SrCdO2 (space group #166), carriers: electrons, per-atom: 0.1; PBEsol; superconducting temperature with 0.1 electrons per atom: 12.8 K; superconducting temperature by anisotropic theory with 0.1 electrons per atom: 12.5 K; electron-phonon coupling λ with 0.1 electrons per atom: 0.96; logarithmic mean energy of the phonons that couple with 0.1 electrons per atom: 17.0 meV